amorphous Si36Sn12Se52 | r2SCAN+rVV10 (remark: a learned potential made the glass) | mass density 3.941 g cm⁻³ | Young's modulus E 28.1 GPa | ⟨CN⟩ 2.92 | mean bond length 2.427 Å | energy of formation from the elements -0.284 eV per atom